In-Ga-Zn oxide (amorphous, 3:1:1 metal atomic ratio), 14 Zn atoms, quenched structure 8, no defects by HSE06 on r2SCAN geometries (remark: such values missed their lab check; a learned potential made the glass) -> ⁶⁷Zn C_Q magnitude averaged over all sites 22.8 MHz, average absolute nuclear quadrupole coupling constant (C_Q) of ⁶⁷Zn for the 9 sites with 4-fold oxygen coordination 23.3 MHz, average absolute nuclear quadrupole coupling constant (C_Q) of ⁶⁷Zn for the 3 sites with 5-fold oxygen coordination 14.4 MHz